DFT results

| formula | symmetry | functional | remark | result |
|---|---|---|---|---|
| BaGa₂Te₄ | Cccm, No. 66 | HSE06 | - | lowest optical phonon at the zone centre (negative if imaginary) 30.51 cm⁻¹ |
| RhSn | P63/mmc | LDA | without LO-TO splitting | highest zone-center phonon frequency 215 cm-1 |
| PbMn₂I₆ | C2/m, No. 12 | optB88-vdW | - | computed band gap 1.3 eV |
| C15 LaCo2 | Fd-3m | PBEsol+SOC | - | computed band gap 0.0 eV |
| NiAu | R3̄m, No. 166 | HSE06 | doubtful | volume 15 Å³/atom |
| TaTiSi2 | Pmn21 | PBEsol | - | phonon-limited resistivity at 300 K 30 μΩ cm |
| Cu₂MnSiSe₄ | I4̄2m, No. 121 | LDA | without LO-TO splitting | highest zone-center phonon frequency 398 cm-1 |
| Ca₂Tl₃Al | Cm, No. 8 | MACE-MPA-0 (machine-learned potential) | - | formation energy -0.3 eV/atom |